Calculated properties

BaBiCdKO6 (F-43m) by r2SCAN+rVV10 => current spin polarization P (majority minus minority) -71 %, rms group velocity of electrons at the Fermi energy 2.09 10⁵ m/s, minimum plasma frequency over all directions 2.16 eV, electron mean free path–resistivity product λρ_0 24.4 10⁻¹⁶ Ω m², resistivity–mean free path product along the most favorable axis 24.4 10⁻¹⁶ Ω m², resistivity scaling figure of merit ρ0 × λ (worst axis) 24.4 10⁻¹⁶ Ω m²
As4Li3Mn4 (P-42m), double counting: fixed, bands: r2scan, kelvin: 600, wavelength: 5000 by r2SCAN+DMFT at 600 K with no U on the anions and a fixed double counting => paramagnetic gap from the DMFT optics calculation 0.0 eV, 5000 nm optical reflectivity within DMFT 62 %, optical absorption coefficient α at λ = 5000 nm (DMFT) 11.3 per μm, DMFT optical spectral weight below 0.5 eV relative to band theory 39 %, flat-surface solar absorptivity calculated by DMFT 62 %, daylight transmittance of a 10 nm film of the metal from dynamical mean-field theory 46 %
ScGaO3 (P63cm), temperature: 300 by Boltzmann equation in PET-MAD, on a structure that the potential relaxed and DFT didn't => average phonon thermal conductivity at room temperature from Boltzmann transport with an ML potential 11.85 W m⁻¹ K⁻¹, lattice thermal conductivity (LTC) along the highest-LTC direction, MLFF-based BTE, 300 K 13.18 W m⁻¹ K⁻¹, lattice thermal conductivity along the least conductive direction at room temperature (BTE, machine-learned potential) 11.18 W m⁻¹ K⁻¹, lattice thermal conductivity anisotropy ratio κ_max/κ_min at room temperature (BTE, machine-learned potential) 1.18, orientation-averaged phonon thermal conductivity at room temperature excluding phonon-isotope scattering (BTE with MLIP force constants) 12.13 W m⁻¹ K⁻¹, mean relative phonon linewidth at room temperature (BTE, machine-learning potential) 1.80 %
Ba3SSn (Pnma) by r2SCAN => ΔEf -1.40 eV atom⁻¹
B2HfO5 (P21) by r2SCAN => energy above the lowest-energy combination of other phases 52 meV/atom
AgAlSe4Sn (I-4) by TASK => calculated smallest vertical gap minus fundamental gap at the TASK level 0.00 eV
AlSbSe3 (Cmc21) by HSE06 => calculated band gap Eg 1.93 eV
C2Y3 (P-3m1) by r2SCAN with the coupling to phonons => Sommerfeld constant from r2SCAN with any spin-orbit coupling correction included 4.44 mJ/(mol K²)
VW2Se2S2 (P-1) by r2SCAN+rVV10 => ΔEf -0.67 eV atom⁻¹
orthorhombic MgSiN2 (Pna21), (110) surface by r2SCAN+rVV10 => surface energy per unit area 2.34 J/m^2
AsBiOSr4 (I4mm) by r2SCAN+rVV10 => density 5.23 g/cm^3, energy above the lowest-energy combination of other phases -1 meV/atom, cohesive energy Ec 4.12 eV atom⁻¹
BBe2LiO4(010) surface (Pmn21) by r2SCAN => surface energy per unit area 1.02 J/m^2
Bi3InTe4 (Pm) by G0W0 from r2SCAN => quasiparticle band narrowing at the Fermi energy (G₀W₀ on top of r²SCAN) -5 %, G0W0 occupied bandwidth (r2SCAN starting point) 6.41 eV, Fermi-level renormalisation factor Z from single-shot GW on r²SCAN 0.74
Ge3Pt4SiTe4 (R3) by r2SCAN+rVV10 => net magnetic moment μ 0.00 μB/atom
Al4O12Si3 (I-42d) by r2SCAN => density 3.59 g/cm^3, energy above the lowest-energy combination of other phases 20 meV/atom, cohesive energy Ec 6.45 eV atom⁻¹
CoS4Zn3 (I-42m) by r2SCAN => V/N 19.3 Å3/atom
As2Na2Th (P-3m1) by HSE06 with spin-orbit coupling where it matters, at 300 K => HSE06 density-of-states hole mass mdh 1.12 m_0
As4Ga4HgTe (P1) by r2SCAN+rVV10 => net magnetic moment μ 0.00 μB/atom
HfN4SrZr2 (R3m) by the Boltzmann equation for a metal (on r2SCAN's electron-phonon coupling, with PBEsol's spin-orbit correction) => electron MFP at room temperature (r²SCAN, incl. SOC correction if any) 6.5 nm, r2SCAN electron-phonon resistivity at room temperature, SOC-corrected where applicable 33.31 uOhm cm, line resistivity at 8 nm linewidth and 300 K (square cross-section, r2SCAN with any spin-orbit coupling correction) 50.6 uOhm cm, Drude relaxation time at room temperature (r2SCAN, with any spin-orbit correction) 6.7 fs, ratio of the largest to the smallest principal resistivity 1.07, intrinsic (phonon-limited) resistivity along the easy transport direction at room temperature 32.60 uOhm cm
MnGe2O6 (P42/mnm) by r2SCAN+U => net magnetic moment μ 0.33 μB/atom
GeMoTc6 (P-6m2) by r2SCAN => ΔEf 0.07 eV atom⁻¹
FeRh15O24 (R3), gap: HSE06, wavelength: 365, period: 100, width: 30, height: 150 by Meep, on r2SCAN+U with the gap of HSE06 => extinction ratio of the wire-grid polariser at a wavelength of 365 nm 38.2 dB, wire-grid polarizer transmittance at 365 nm 58 %
AgInTe2 (I-42d) by HSE06 => calculated band gap Eg 0.99 eV [measured: band gap = 0.96 eV (chalcopyrite)]
ZnGa4ON4 (R3m), temperature: 300, grain: 20 by Boltzmann equation in PET-MAD, on a structure that the potential relaxed and DFT didn't => average phonon thermal conductivity at room temperature from Boltzmann transport with an ML potential 70.05 W m⁻¹ K⁻¹, lattice thermal conductivity (LTC) along the highest-LTC direction, MLFF-based BTE, 300 K 78.36 W m⁻¹ K⁻¹, lattice thermal conductivity along the least conductive direction at room temperature (BTE, machine-learned potential) 53.44 W m⁻¹ K⁻¹, lattice thermal conductivity anisotropy ratio κ_max/κ_min at room temperature (BTE, machine-learned potential) 1.47, orientation-averaged phonon thermal conductivity at room temperature excluding phonon-isotope scattering (BTE with MLIP force constants) 78.74 W m⁻¹ K⁻¹, mean relative phonon linewidth at room temperature (BTE, machine-learning potential) 0.40 %
Ge3Ni2O8 (R-3m), temperature: 300 by Boltzmann equation in r2SCAN+U => average phonon linewidth-to-frequency ratio at room temperature from the Boltzmann transport equation with r2SCAN+U 1.60 %, proportion of κ_lat due to intermode phonon tunnelling at room temperature (Boltzmann transport, r²SCAN+U) 2.87 %
RhGeTe (Pbca) by r2SCAN => ΔEf -0.52 eV atom⁻¹
O6Sr4Ta (I4/mcm) by r2SCAN, from the optical spectrum => free-carrier plasma frequency ωp 2.43 eV
MgNaSr (P3m1) by r2SCAN, at 300 K with vibrations => vibrationally corrected r²SCAN volume at room temperature 37.42 Å3/atom
Cu3Na6O12Ti2Zr (C2/m) by r2SCAN => V/N 11.0 Å3/atom
As4Na6NiW (I222) by r2SCAN+rVV10 => net magnetic moment μ 0.00 μB/atom
Mo6N12Zn4Zr (P312) by r2SCANh => calculated band gap Eg 1.01 eV
CALYO (I4mm) by r2SCAN (remark: without LO-TO splitting) => top zone-centre optical mode 810 cm-1